Q: What does r²SCAN+rVV10 give for AgAuSe (P2_1, No. 4)?
A: The RMS atomic displacement (Ag, a axis, 298 K) is 0.205 Å, the b-axis RMS displacement of Ag at 298 K is 0.128 Å, the rms displacement of Ag along c at 298 K is 0.122 Å, the RMS atomic displacement (Au, a axis, 298 K) is 0.173 Å, the b-axis RMS displacement of Au at 298 K is 0.110 Å and the rms displacement of Au along c at 298 K is 0.117 Å.

Task: estimate the r2SCAN result for FeOSe (P2_1/c, No. 14).
Answer: RMS atomic displacement (Se, a axis, 298 K) 0.084 Å, b-axis RMS displacement of Se at 298 K 0.077 Å and rms displacement of Se along c at 298 K 0.086 Å

Q: What does r²SCAN+U give for AlCrSbO6 (P4_2nm, No. 102)?
A: The rms displacement of Al along c at 298 K is 0.054 Å, the Al RMS displacement ⊥ c at 298 K is 0.061 Å, the rms displacement of Cr along c at 298 K is 0.047 Å, the Cr RMS displacement ⊥ c at 298 K is 0.054 Å, the rms displacement of Sb along c at 298 K is 0.045 Å and the Sb RMS displacement ⊥ c at 298 K is 0.051 Å.

Task: estimate the r²SCAN+rVV10 result for Cs2ZnBr4 (Pnma).
Answer: RMS atomic displacement (Br, a axis, 298 K) 0.185 Å, b-axis RMS displacement of Br at 298 K 0.208 Å and rms displacement of Br along c at 298 K 0.218 Å

Task: estimate the r2SCAN result for Ca3(BH4)3(BO3) (calcium borohydride borate) (Cmc2_1, No. 36).
Answer: RMS atomic displacement (B, a axis, 298 K) 0.115 Å, b-axis RMS displacement of B at 298 K 0.115 Å, rms displacement of B along c at 298 K 0.116 Å, RMS atomic displacement (O, a axis, 298 K) 0.097 Å, b-axis RMS displacement of O at 298 K 0.103 Å and rms displacement of O along c at 298 K 0.102 Å

Q: What does r2SCAN give for Ba2CuGaS4 (P2_1/m, No. 11)?
A: The RMS atomic displacement (Ga, a axis, 298 K) is 0.090 Å, the b-axis RMS displacement of Ga at 298 K is 0.096 Å, the rms displacement of Ga along c at 298 K is 0.091 Å, the RMS atomic displacement (S, a axis, 298 K) is 0.105 Å, the b-axis RMS displacement of S at 298 K is 0.135 Å and the rms displacement of S along c at 298 K is 0.101 Å.

Task: estimate the r²SCAN+U result for CoTiTeO6 (P-31c, No. 163).
Answer: rms displacement of Co along c at 298 K 0.082 Å, Co RMS displacement ⊥ c at 298 K 0.076 Å, rms displacement of Ti along c at 298 K 0.090 Å, Ti RMS displacement ⊥ c at 298 K 0.063 Å, rms displacement of Te along c at 298 K 0.066 Å and Te RMS displacement ⊥ c at 298 K 0.057 Å

Q: What does r²SCAN+U give for CsMnGa2(PO4)3·2H2O (C2/c, No. 15)?
A: The RMS atomic displacement (P, a axis, 298 K) is 0.073 Å, the b-axis RMS displacement of P at 298 K is 0.077 Å, the rms displacement of P along c at 298 K is 0.072 Å, the RMS atomic displacement (O, a axis, 298 K) is 0.107 Å, the b-axis RMS displacement of O at 298 K is 0.103 Å and the rms displacement of O along c at 298 K is 0.107 Å.